Simulation summary

α-Al₂O₃ (No. 167), Ga dopant on an Al site paired with an O self-interstitial, charge -1, spin 1/2, about C1 symmetry, nucleus: Al with 6 O at 1.84 to 2.04 Å, 2.73 Å from the atom with the most spin by DD-PBE0 on HSE06 geometries (remark: this charge is never the stable one; the isotropic part lacks core polarization) -> isotropic ²⁷Al hyperfine coupling a -12.0 MHz, axial ²⁷Al hyperfine coupling b (A∥ = a + 2b) 0.70 MHz
wurtzite AlN, Pt dopant on an Al site, charge +2, spin 1/2, about Cs symmetry, nucleus: Al with 4 N at 1.87 to 1.96 Å, 3.25 Å from the atom with the most spin, mean of 2 alike by PBEsol on HSE06 geometries (remark: the isotropic part lacks core polarization) -> isotropic ²⁷Al hyperfine coupling a 6.20 MHz, axial ²⁷Al hyperfine coupling b (A∥ = a + 2b) 0.91 MHz